Calculated properties

CsMnFeO6 [P312, No. 149] by PET-OMat-S (machine-learned potential) → energy relative to the P-31m ordering 14.20 meV atom⁻¹